First-principles data

| Compound | Case | Functional | Remark | ¹⁷O QCC (C_Q) [MHz] |
|---|---|---|---|---|
| amorphous In-Ga-Zn-O (In:Ga:Zn = 1:4:1) | O atom (bonded to 3 Ga and 1 Zn; 2.68 Å from the defect) at an O vacancy (charge +2; the missing O was bonded to 1 In, 1 Ga and 1 Zn; nearest metals Zn at 2.2 Å, In at 2.4 Å, Ga at 2.7 Å, Ga at 3.2 Å and Ga at 3.8 Å) | HSE06 on r2SCAN geometries | such values missed their lab check; a learned potential made the glass | 2.86 |
| amorphous InZnO_x (In/Zn = 2/1) | O atom (bonded to 2 In and 2 Zn; 3.37 Å from the defect) at interstitial H (charge +1; as a hydroxyl; nearest metals Zn at 2.3 Å, In at 2.6 Å, In at 2.7 Å, In at 2.7 Å and In at 2.8 Å) | HSE06 on r2SCAN geometries | such values missed their lab check; a learned potential made the glass; the structure isn't a minimum in HSE06 | -2.22 |